PET-OMAD-S (machine-learned potential) gives LaAuSn (F-43m) (remark: without LO-TO splitting) a maximum zone-center phonon frequency (no LO-TO splitting) of 134 cm⁻¹.
M05-2X predicts that indium orthovanadate-III has a calculated bandgap energy of 8.30 eV.
DFT (r2SCAN) gives SrRu2As2 (I4/mmm) a ρ(300 K) of 35.3 μΩ·cm.
PBE0 gives Mg4AsSe2Cl (I4/mmm) a G_VRH of 34.06 GPa, a Young's modulus (Voigt–Reuss–Hill average) of 84.51 GPa, an elastic stiffness coefficient c11 of 114.4 GPa, an elastic stiffness coefficient c12 of 49.31 GPa, an elastic stiffness coefficient c13 of 34.20 GPa and an elastic stiffness coefficient c33 of 58.93 GPa.
SevenNet-0 (machine-learned potential) predicts that Ta6CN2 (P-31m) has a G_VRH of 79.57 GPa, a Young's modulus (Voigt–Reuss–Hill average) of 217.7 GPa, an elastic stiffness coefficient c11 of 380.1 GPa, an elastic stiffness coefficient c12 of 225.9 GPa, an elastic stiffness coefficient c13 of 220.7 GPa and an elastic stiffness coefficient c33 of 374.1 GPa.
r2SCAN+D3(BJ) gives C2ClNO (P-1) (under an applied pressure of 3 GPa) a V/N of 14.2 A^3/atom.
PET-OMAD-S (machine-learned potential) gives silver monochloride (P6_3/mmc) a lowest ω_opt(Γ) (< 0 if imaginary) of -58.89 cm⁻¹.
hybrid DFT (HSE06) gives MgHfIrAl (F-43m) an incompressibility of 161 GPa.
AK13 predicts that Zr3GeO8 (P-43m) has an electron band mass of 4.00 m_0.
PET-OMat-S (machine-learned potential) predicts that Li4Cl3Br (Pm-3m) (+1.2% (001) biaxial strain) has a lowest ω_opt(Γ) (< 0 if imaginary) of 66.31 cm⁻¹.
N12 predicts that CaLa2Zn3 (P4/mmm) has a V/N of 25.5 A^3/atom.
PET-OMat-S (machine-learned potential) gives LuTaC2 (R-3m) a V/N of 12.6 A^3/atom.
DFT (r2SCAN) gives Ba4P2O (Cmce) a distance from O to its farthest first-shell neighbor of 2.972 Å.
DFT (r2SCAN) gives BaScZn2Ge2 (P-3m1) a V/N of 22.1 A^3/atom.
DFT (r2SCAN) gives Zr2VRh (P4/mmm) a density ρ of 7.854 g/cm³, an average nearest-neighbour interatomic distance of 2.844 Å, a lattice parameter a of 3.261 Å, a unit-cell parameter c of 6.684 Å and an average distance from the Zr site to its 14 nearest neighbors of 3.037 Å.
hybrid DFT (HSE06) predicts that AcGaF6 (R-3m) (under an applied pressure of 8 GPa) (remark: without LO-TO splitting) has a maximum zone-center phonon frequency (no LO-TO splitting) of 625 cm⁻¹.
GW (G0W0@r2SCAN) predicts that Ba2SrZnS4 (Cmmm) has a calculated bandgap energy of 2.60 eV.
GFN1-xTB (tight binding) gives In3P2As (P6_3mc) a G_VRH of 21.25 GPa, a Young's modulus (Voigt–Reuss–Hill average) of 57.28 GPa, an elastic stiffness coefficient c11 of 92.24 GPa, an elastic stiffness coefficient c12 of 49.93 GPa, an elastic stiffness coefficient c13 of 41.50 GPa and an elastic stiffness coefficient c33 of 115.5 GPa.
DFT (PBEsol) predicts that Ba4CuAuO4Cl2 (C2/m) has an incompressibility of 47 GPa.
DFT (PBEsol) predicts that RbBiCl3F (Cm) has a G_VRH of 9.84 GPa, a Young's modulus (Voigt–Reuss–Hill average) of 24.46 GPa, an isotropic Poisson ratio (VRH) of 0.243, a speed of sound (longitudinal, polycrystalline) of 2.713 km s⁻¹ and a S-wave velocity of the polycrystalline material of 1.581 km s⁻¹.
hybrid DFT (HSE06) predicts that Ba2ZnNAs (P2_1/m) has a calculated smallest valence-to-conduction band gap at the same k-point of 1.480 eV.
hybrid DFT (HSE06) predicts that K4ZnSb2 (R-3m) has a calculated bandgap energy of 1.45 eV.
DFT (PBEsol) predicts that Ga4AsSb3 (R3m) has a N(E) within ~0.2 eV of EF of 0.037 states/eV per atom.
SCAN predicts that MgCd3SeTe3 (Pmm2) (+2% uniaxial strain along [010], other dimensions held) has a calculated bandgap energy of 1.13 eV.
HSE12s gives Sr4ZnIn (P4/mmm) a lowest ω_opt(Γ) (< 0 if imaginary) of 34.87 cm⁻¹.
r2SCAN+D3(BJ)-ATM predicts that CuGaC4PN3 (R3m) has a V/N of 21.4 A^3/atom.
PET-OMat-S (machine-learned potential) predicts that CaIrGa3 (I4mm) has a lowest ω_opt(Γ) (< 0 if imaginary) of 69.61 cm⁻¹.
DFT (PBEsol) predicts that V3Mo (Cmcm) has a N(E) within ~0.2 eV of EF of 1.307 states/eV per atom, a G_VRH of 46.71 GPa, a Young's modulus (Voigt–Reuss–Hill average) of 130.8 GPa, an isotropic Poisson ratio (VRH) of 0.400, a speed of sound (longitudinal, polycrystalline) of 6.046 km s⁻¹ and a S-wave velocity of the polycrystalline material of 2.470 km s⁻¹.
rVV10 gives Hf2ZrS2Te4 (C2/m) a formation energy from the elements of -1.08 eV per atom.
LDA+U gives rubidium zinc chloride (I4/mmm) (remark: doubtful) a direction-averaged hole mass mh (harmonic mean) of 1.762 m_0.
GAM predicts that Li2TlInI4 (P2/m) has a direction-averaged hole mass mh (harmonic mean) of 0.509 m_0.
DFT (PBEsol) predicts that CsK2RbAu2P2 (Pm) (+2% (001) biaxial strain) has a lowest ω_opt(Γ) (< 0 if imaginary) of 33.86 cm⁻¹.